Calculations on the Ti2Pt2GaSb (001) surface (space group #122) (terminated by a half layer of Pt over Ti2GaSb, from the bulk band edges) with r2SCAN yield a CBM depth below vacuum of 3.81 eV.
With HSE06, we obtain for the Sr3CuRhO6 (010) surface (space group #15) (terminated by Sr2O2 over Sr, from the bulk band edges) a CBM depth below vacuum of 2.22 eV.
With HSE06, we obtain for the (100) surface of Ba4Hf3TiO12 (space group Amm2) (ending in TiO2 over BaO, from the bulk band edges) a CBM depth below vacuum of 2.60 eV.
With HSE06, we obtain for the PtAsP (100) surface (space group #198) (terminated by AsP over Pt, from the bulk band edges) a CBM depth below vacuum of 4.61 eV.
Calculations on the K2PaF7 (10-1) surface (space group #15) (terminated by F over K, from the bulk band edges) with r2SCAN yield a CBM depth below vacuum of 3.71 eV.
Calculations on the AgMoF6 (010) surface (space group #2) (terminated by F over 2 F, from the bulk band edges) with HSE06 yield a CBM depth below vacuum of 5.53 eV.
Calculations on the Cs2NaC6N9 (11-20) surface (space group #176) (terminated by N over a half layer of C4N4, a half layer of C4N4, N and N, from the bulk band edges) with HSE06 yield a CBM depth below vacuum of 1.62 eV.
Calculations on the Y2MgVO6 (001) surface (space group #14) (terminated by 2 O over MgV, from the bulk band edges) with HSE06 yield a CBM depth below vacuum of 3.06 eV.
Calculations on the Nd3ReO7 (001) surface (space group #63) (terminated by a half layer of NdRe over 2 O, from the bulk band edges) with r2SCAN (remark: 4f levels left out) yield a CBM depth below vacuum of 3.30 eV.
With HSE06, we obtain for the BS2 (100) surface (space group #14) (terminated by S over 2 S, from the bulk band edges) a CBM depth below vacuum of 3.16 eV.
Calculations on the K2TiF6 (01-11) surface (space group #164) (terminated by 2 F over F, from the bulk band edges) with HSE06 yield a CBM depth below vacuum of 3.41 eV.
With r2SCAN+U, we obtain for the (001) surface of K2Fe(SO4)2·6H2O (space group P21/c) (ending in H (out of OH2) over H, OH (out of OH2), 2 O, H, K, SO2H, O, H, FeO2, H, O, SO2H, K, H, 2 O, OH2, H, H, OH2 and 2 O, from the bulk band edges) a CBM depth below vacuum of 1.45 eV.